Simulation summary

| formula | space group | system | functional | remark | result |
|---|---|---|---|---|---|
| the gas-phase ion-pair formation e⁻ + Nb(NtBu)(OH) → Nb(NtBu)⁺ + OH⁻ + e⁻ | - | - | CCSD(T)//ωB97X-D3(BJ) | not checked against measurements; a ground state's spin is unsure | thermochemical threshold energy at 0 K 9.58 eV |
| CHCCCHCO* on Ir(100) | - | - | RPBE//rev-vdW-DF2 | the same calculation in rev-vdW-DF2 missed its lab check | formation energy (against CH4(g), H2O(g) and H2(g)) 7.31 eV |
| amorphous indium zinc oxide with an atomic In:Zn ratio of 1:3 | - | O atom (neighbours Zn at 1.91 Å (which has 3 O), In at 2.11 Å (6 O), Zn at 2.13 Å (4 O), Zn at 2.18 Å (4 O); 2.73 Å from the defect) at an O vacancy (charge +2; the missing O was bonded to 4 Zn; nearest metals Zn at 1.5 Å, Zn at 1.9 Å, Zn at 2.8 Å, Zn at 2.9 Å and Zn at 3.0 Å) | LAK on r²SCAN geometries | such values missed their lab check; a learned potential made the glass; includes a lasting rearrangement of the glass | quadrupole coupling C_Q of ¹⁷O -1.73 MHz; field-gradient asymmetry η 0.89 |
| surface reaction Rh(CH2CHCH2)(CO)2(ads) → Rh(CH2CHCH2)(CO)(ads) + CO(ads) on NH-covered Rh(211) (7.5 NH per nm²) | - | cell cross-section 1.07 nm^2 | r²SCAN+rVV10//rev-vdW-DF2 | the same calculation in rev-vdW-DF2 missed its lab check on clean surfaces' barriers; the layer rearranges into a higher form than its reference, and a lower one may exist; an earlier saddle may be higher; the slab's lower magnetic state isn't used | activation barrier from the adsorbed reactant 0.06 eV; energy of the transition state relative to the gas-phase reactant -2.65 eV; energy of the transition state less that on the clean surface, both relative to the gas 2.12 eV |
| Al-doped wurtzite CdS (P6₃mc) with 6.25% of the Cd sites replaced by Al (1.2×10²¹ cm⁻³) | - | without spin-orbit coupling, r2SCAN+rVV10 cell size and shape kept as before doping, periodically spaced neutral dopants | HSE06 on r²SCAN geometries | this method missed its lab check | optical effective mass of the electrons 0.475 m_e; unscreened plasma energy 1.90 eV |
| ordered Hf0.5Zr0.5O2 | #7 | complex formed by a tungsten-for-hafnium substitution and a carbon-for-oxygen substitution, polar orthorhombic phase, Hf and Zr in alternate (001) planes, charge +1, spin 1/2, on the O site with 2 Hf and 1 Zr at a mean 2.11 Å, about C1 symmetry, nucleus: O with 1 W at 2.01 Å and 2 Zr at 2.10 to 2.22 Å, 2.78 Å from the atom with the most spin | DD-PBE0 on HSE06 geometries | this charge is never the stable one | isotropic ¹⁷O hyperfine coupling a -6.53 MHz; axial ¹⁷O hyperfine coupling b (A∥ = a + 2b) -5.95 MHz; quadrupole coupling eQVzz/h of ¹⁷O -3.55 MHz; net spin on the atom (in its Voronoi cell) 0.036 electrons |
| amorphous InGaZnO4 with a surface OH density of 6.9 nm⁻² | - | band of the torsion of OH bonded to Ga (one mode per cell) at the reacting site before the step O-H* + O-AlMe2* → (O)2AlMe* + CH4 (earlier: AlMe3 monomer binds at O-H and loses Me as CH4), supercell cross-section 1.2 nm² | DFT (PBEsol) | not checked against measurements; one small patch, and a learned potential made the glass | infrared intensity (per cell, field normal to the surface) 11 km/mol |
| a 3-layer stack of α-In2Se3-type In2S3 (fourfold side up) in AcBbA BaCcB CbAaC stacking | - | sites lettered from the bottom, anions in capitals | DFT (LDA) | not checked against measurements; rough, as the gap is nearly or fully closed; the LDA lacks long-range dispersion | interlayer binding energy (per interface) 11.16 meV/Å² |
| excess boron atom in a-TiN | - | averaged over structural models, ZPE neglected | PBEsol on rescaled r²SCAN geometries | not checked against measurements; the glass itself settled at a site, which makes this unsure; a most stable site has a host atom moved to another place, and a lower one may have been missed; a learned potential made the glass | solution energy at the most stable site (per atom, from α-rhombohedral B) -0.33 eV |
| pristine p(2×2)-reconstructed Ge(100) with buckled dimers | - | Cl atom (in Cl3Zr; bonded to Zr, and to Ge of the surface) of the adsorbed product of the step ZrCl4 → ZrCl3* + Cl*, θ = 0.78 nm⁻² | PBEsol ΔSCF on r²SCAN+rVV10 geometries | not checked against measurements; the product may have lower forms | core-level Cl 2p3/2 binding-energy shift (relative to Cl bonded to Zr in gaseous ZrCl4) -2.61 eV |
| added Zn atom in a-HfO2 | - | charge state 0, averaged over the lowest-energy site in each cell | HSE06 on r²SCAN geometries | not checked against measurements; a learned potential made the glass; charge or spin leaves the guest in some cells; the glass settled further in some cells | solution energy (against a free Zn atom) 0.72 eV |
| SiHCl2 adsorbed on Si-terminated PtSi(011) (axes b < a < c) precovered with 3.8 CH3 per nm² | - | 1.58 nm² cell | r²SCAN+rVV10//rev-vdW-DF2 | the same calculation in rev-vdW-DF2 missed its lab check on clean surfaces | formation energy (against HCl(g), SiH4(g) and H2(g)) -2.87 eV; change in adsorption energy from the clean surface (positive if weaker) -0.02 eV |